Calculated properties

We ran r2SCAN on HSE06 geometries on the O–vacancy complex (OAs–VGa) in gallium monoarsenide (charge -1, spin 1/2, about Cs symmetry, nucleus: As with 4 Ga at 2.45 to 2.47 Å, 4.16 Å from the atom with the most spin, mean of 2 alike, the higher in isotropic coupling's size of 2 such) (remark: rough, as it's sensitive to the k-mesh) and found that its quadrupole coupling constant e²qQ/h of ⁷⁵As is -6.12 MHz.